{"formula": "N_O defect in amorphous InGaZnO4", "case": "at an O site originally bonded to In at 2.06 Å, Zn at 2.16 Å, In at 2.21 Å, In at 2.24 Å", "xc": "HSE06 (relaxed in HSE06)", "remark": "a learned potential made the glass; not checked against measurements, and a related check on crystals missed; one site in one model", "(+/0) defect level below the bottom of the conduction band [eV]": 1.60, "(+/0) defect level above the top of the valence band [eV]": 1.03}